Compound & Space group & System & Functional & Remark & Result \\
\hline
Ti$_3$SrBa$_2$O$_9$ & P4mm & V$_\text{Ba}^{0}$ (site 1 of 2), calculated in a cell of 30 atoms & AM05 & doubtful: the moment doesn't fit the electron count, so bands are partly filled on this k-mesh & net spin magnetization integrated over the cell 0.934 μB; maximum spin magnetic moment on a single atom 0.091 μB \\
ordered In$_{0.5}$Al$_{0.5}$N & P3m1 & N$_\text{i}^{0}$, calculated in a cell of 36 atoms & DFT (r2SCAN) & - & net spin magnetization integrated over the cell 1 μB; maximum spin magnetic moment on a single atom 0.416 μB \\
ferroelectric TaLiO$_3$ & - & Hf$_\text{Ta}$, with 12.5% hafnium & DFT-PBEsol & - & net spin magnetization integrated over the cell 0.988 μB; maximum spin magnetic moment on a single atom 0.059 μB \\
Zn$_5$CdO$_6$ & P3m1 & V$_\text{Zn}^{0}$ (site 3 of 5), calculated in a cell of 48 atoms & PBE+D4 & doubtful: the moment doesn't fit the electron count, so bands are partly filled on this k-mesh & net spin magnetization integrated over the cell 1.511 μB; maximum spin magnetic moment on a single atom 0.280 μB \\
Zr$_3$S$_4$Se$_2$ & - & V$_\text{Zr}^{0}$ (site 2 of 2) in a sheet, calculated in a cell of 27 atoms & hybrid DFT (HSE06) & doubtful & net spin magnetization integrated over the cell 2 μB \\
Zn$_5$HgSeTe$_5$ & P3m1 & Li$_\text{Zn}$ (site 2 of 5), 1 of 15 replaced & DFT (r2SCAN) & doubtful & net spin magnetization integrated over the cell 0.435 μB; maximum spin magnetic moment on a single atom 0.043 μB \\
ordered Cd$_{0.5}$Zn$_{0.5}$S$_{0.75}$Se$_{0.25}$ & P3m1 & Au$_\text{Cd}$ (next to 1 S and 3 Se), 1 of 8 replaced & hybrid DFT (HSE06) & doubtful & net spin magnetization integrated over the cell 0.000 μB; maximum spin magnetic moment on a single atom 0.000 μB \\
ordered Cs$_{0.5}$K$_{0.5}$Br$_{0.5}$I$_{0.5}$ & Pmm2 & V$_\text{K}^{0}$, biaxially strained by +1% in the (100) plane (ordered-cell indices), supercell of 32 atoms & PBEsol+D3(BJ) & doubtful: the moment doesn't fit the electron count, so bands are partly filled on this k-mesh & net spin magnetization integrated over the cell 0.607 μB; maximum spin magnetic moment on a single atom 0.106 μB \\
Zn$_2$SiO$_4$ & I-42d & V$_\text{Zn}^{0}$, calculated in a cell of 28 atoms & DFT (r2SCAN) & doubtful & net spin magnetization integrated over the cell 2 μB \\
Ge$_2$N$_2$O & Cm & P$_\text{O}$, 1 of 6 replaced & DFT-PBEsol & - & net spin magnetization integrated over the cell 1 μB; maximum spin magnetic moment on a single atom 0.296 μB \\
MgZnO2 & R-3m & neutral Zn vacancy, 32-atom cell & DFT (r2SCAN) & - & net spin magnetization integrated over the cell 2 μB; maximum spin magnetic moment on a single atom 0.291 μB \\
BiMnK & P4/nmm & V$_\text{Mn}^{0}$, calculated in a cell of 24 atoms & DFT-PBEsol & doubtful: the moment doesn't fit the electron count, so bands are partly filled on this k-mesh & net spin magnetization integrated over the cell 4.186 μB; maximum spin magnetic moment on a single atom 3.780 μB \\
B2 CsCl & - & F$_\text{i}^{0}$, calculated in a cell of 32 atoms & PBE+D3(BJ) & - & net spin magnetization integrated over the cell 1 μB; maximum spin magnetic moment on a single atom 0.359 μB \\
ordered In$_{0.75}$Ga$_{0.25}$P$_{0.5}$As$_{0.5}$ & Pmm2 & V$_\text{As}^{0}$ (next to 4 In), calculated in a cell of 32 atoms & DFT-PBE & doubtful: the moment doesn't fit the electron count, so bands are partly filled on this k-mesh & net spin magnetization integrated over the cell 0.592 μB; maximum spin magnetic moment on a single atom 0.109 μB \\
AgNa$_4$Cl$_5$ & C2/m & Te$_\text{Cl}$ (site 3 of 3), 1 of 15 replaced & r2SCAN+D4 & - & net spin magnetization integrated over the cell 1 μB; maximum spin magnetic moment on a single atom 0.278 μB \\
ordered CuGa$_{0.5}$Al$_{0.5}$O$_2$ & C2/m & V$_\text{Al}^{0}$, (10-10)-oriented, in-plane biaxial strain of +2.4%, supercell size 32 atoms & DFT (r2SCAN) & - & net spin magnetization integrated over the cell 3 μB; maximum spin magnetic moment on a single atom 0.286 μB \\
C & R-3m & V$_\text{C}^{0}$ (site 2 of 2), calculated in a cell of 36 atoms & DFT (LDA) & doubtful: the moment doesn't fit the electron count, so bands are partly filled on this k-mesh & net spin magnetization integrated over the cell 1.472 μB; maximum spin magnetic moment on a single atom 0.347 μB \\
CdSnO3 & R32 & neutral Sn vacancy, 30-atom cell & DFT (r2SCAN) & - & net spin magnetization integrated over the cell 4 μB; maximum spin magnetic moment on a single atom 0.520 μB \\
ordered In$_{0.5}$Ga$_{0.5}$S$_{0.25}$Se$_{0.75}$ & P3m1 & Pb$_\text{In}$ (site 1 of 2), with 25% lead & PW91 & doubtful & net spin magnetization integrated over the cell 0.218 μB; maximum spin magnetic moment on a single atom 0.030 μB \\
AlCrLa$_2$O$_6$ & R-3 & V$_\text{Cr}^{0}$, calculated in a cell of 40 atoms & DFT-PBE & - & net spin magnetization integrated over the cell 6 μB; maximum spin magnetic moment on a single atom 1.667 μB \\
SnHgCu$_2$S$_4$ & I-42m & V$_\text{Sn}^{0}$, calculated in a cell of 32 atoms & SCAN & doubtful: the moment doesn't fit the electron count, so bands are partly filled on this k-mesh & net spin magnetization integrated over the cell 0.997 μB; maximum spin magnetic moment on a single atom 0.061 μB \\
AgCrSe2 & R3m & neutral F interstitial, under +1% of biaxial strain in the (0001) plane, 28-atom cell & DFT (r2SCAN) & - & net spin magnetization integrated over the cell 20 μB; maximum spin magnetic moment on a single atom 2.959 μB \\
ordered In$_{0.5}$Ga$_{0.25}$Al$_{0.25}$N & Pm & V$_\text{Ga}^{0}$, calculated in a cell of 32 atoms & r2SCAN+D4 & - & net spin magnetization integrated over the cell 3 μB; maximum spin magnetic moment on a single atom 0.522 μB \\
CaCsCl$_3$ & Cmmm & Y$_\text{Ca}$, (110) biaxial strain ε$_∥$ = -1.5% (ordered-cell indexing), 25% Y & DFT-PBE & - & net spin magnetization integrated over the cell 1 μB; maximum spin magnetic moment on a single atom 0.351 μB \\
ordered In$_{0.5}$Ga$_{0.5}$Te & - & V$_\text{In}^{0}$ (site 2 of 2) in a sheet, calculated in a cell of 36 atoms & DFT-PBEsol & - & net spin magnetization integrated over the cell 1 μB; maximum spin magnetic moment on a single atom 0.143 μB \\
ordered Sc$_{0.25}$Ga$_{0.5}$Al$_{0.25}$N & P3m1 & Zr$_\text{Sc}$, 1 of 4 replaced & hybrid DFT (HSE06) & doubtful & net spin magnetization integrated over the cell 0.500 μB; maximum spin magnetic moment on a single atom 0.088 μB \\
ReSTe & I-4m2 & V$_\text{S}^{0}$, calculated in a cell of 24 atoms & DFT-PBEsol & doubtful & net spin magnetization integrated over the cell 0.231 μB; maximum spin magnetic moment on a single atom 0.158 μB \\
InS & P-6m2 & V$_\text{In}^{0}$ (site 1 of 2), calculated in a cell of 32 atoms & PBE+D3(BJ) & doubtful & net spin magnetization integrated over the cell 0.423 μB; maximum spin magnetic moment on a single atom 0.051 μB \\
ordered MgSn$_{0.25}$Ge$_{0.25}$Si$_{0.5}$N$_2$ & P1 & V$_\text{Si}^{0}$ (site 1 of 2), calculated in a cell of 32 atoms & r2SCAN+rVV10 & doubtful & net spin magnetization integrated over the cell 2 μB; maximum spin magnetic moment on a single atom 0.640 μB \\
ScMgSe$_2$I & I-4m2 & Zr$_\text{Sc}$, 1 of 5 replaced & SCAN & - & net spin magnetization integrated over the cell 1 μB; maximum spin magnetic moment on a single atom 0.602 μB \\
ordered Cd$_{0.5}$Zn$_{0.5}$SnO$_3$ & R3 & Al$_\text{Sn}$ (site 1 of 2), 1 of 8 replaced & DFT-PBEsol & - & net spin magnetization integrated over the cell 1 μB; maximum spin magnetic moment on a single atom 0.088 μB \\
Al$_2$InSb$_3$ & I-4m2 & H$_\text{i}^{0}$, calculated in a cell of 30 atoms & DFT (r2SCAN) & - & net spin magnetization integrated over the cell 1 μB; maximum spin magnetic moment on a single atom 0.215 μB \\